HSE06+rVV10 on r2SCAN+rVV10 geometries predicts that isolated In atom on a suspended pristine 1H-MoSe₂ monolayer (remark: not checked against measurements) has a barrier to pass through the sheet from where it lands of 4.47 eV.
r2SCAN+rVV10 predicts that atomic O adsorbed on fluorinated rutile TiO2(110), with 5.2 terminal F and 5.2 bridging F per nm² (coverage 0.87 per nm²) (remark: not checked against measurements; depends on the slab's thickness; the surface is metastable, as it has a lower form) has an adsorption energy (negative if bound) of -1.35 eV and an adsorption energy (against half a free O2 molecule) of 1.48 eV.
r2SCAN + Landauer transport predicts that the asymmetric 64° grain boundary (7 -5 10)/(3 -1 22) in C11b WSi2 (remark: this method missed its lab check on pure metals' clean boundaries; a lower structure may exist; sensitive to the cell, as the crystal has few channels) has a specific resistance of 14.2 fΩ m², a mean electron reflection probability (incident from the (7 -5 10) grain) of 67.3 %, a mean electron reflection probability (incident from the (3 -1 22) grain) of 68.4 % and a Landauer conductance per area of 0.04771 ×10¹⁵ S/m².
HSE06 ΔSCF on r2SCAN+rVV10 geometries predicts that a Cl atom (in Cl2H2NSi; bonded to Si; one of 2 alike) of the adsorbed product of the step O-SiCl3* + NH3 → O-SiCl2(NH2)* + HCl (earlier: SiCl4 binds at O-H and loses Cl as HCl) on low-cristobalite SiO₂ (101) facet terminated by single silanols at 4.9/nm² (adsorbed at an areal density of 0.61/nm²) (remark: its lab check passed, but had no case like this; the product may have lower forms) has a core-level Cl 2p3/2 binding energy (from the vacuum level of the adsorbate-free surface, calibrated to one measured line) of 205.86 eV.
ωB97M-V//ωB97X-D3(BJ) gives gaseous TiCl2(OH) (name: dichloro(hydroxo)titanium) a change in the cation's energy on relaxing from the neutral's geometry of -0.32 eV.
r2SCAN+rVV10 predicts that brookite TiO2 with 1 Al for Ti and 1 P for Ti in 16 formula units (most stable of the configurations tested, unstressed, P1 space group) (remark: not checked against measurements; the brookite cell's phonons weren't tested) has a shortest lattice constant of 5.092 Å, a middle lattice constant of 5.377 Å, a longest lattice constant of 9.063 Å, a volume per formula unit of 31.02 Å³ and a largest displacement from an ideal site of 0.26 Å.
rev-vdW-DF2 predicts that the reaction SiH4* → SiH3* + H* on Si-terminated C54-TiSi2(111) precovered with 8.8 Br per nm² (1.36 nm² cell) (remark: this method missed its lab check on clean surfaces' barriers; the layer has a lower arrangement that the search missed; the barrier may be too high, as the path starts above the reactants' lowest state; the surface itself rearranges; counts from the reactant's rearranged layer; the top may be too high, as its layer is in a higher form than the reactant's; the search may have missed a lower arrangement of the layer; may include a further rebuilding of the surface; the layer is metastable) has an energy of the transition state relative to the gas-phase reactant of 1.00 eV.
rev-vdW-DF2 gives Pt_4 on Si(111):CH₃, one CH₃ per outermost Si atom (lowest-energy geometry found, no chemical reaction with the support) (remark: the same calculation in r2SCAN+rVV10 missed its lab check; includes a reaction with the surface; rests on an intact structure that is metastable against reacting with the surface) a binding energy per atom against isolated adatoms (positive if bound) of -0.84 eV.